Computed values

crystal & case & method & remark & shortest bond length O-Ga [Å] & longest bond length O-Ga [Å] \\
\hline
bare β-Ga2O3(010) & surface O atom (bonded to 4 Ga; 1.6 Å below the adsorbate-free surface's top heavy atom) beside reacted EtSH (split into C2H5S (on Ga) and H (on O)), coverage 0.73 per nm² & r2SCAN+rVV10 & the surface is metastable, as it has a lower form; other products may be lower & 1.92 & 2.12 \\
bare, unpassivated amorphous InGaZnO$_{4}$ & surface O atom (bonded to 3 Ga; 1.5 Å below the surface's top heavy atom) & r2SCAN+rVV10 & one small patch, and a learned potential made the glass & 1.85 & 1.92 \\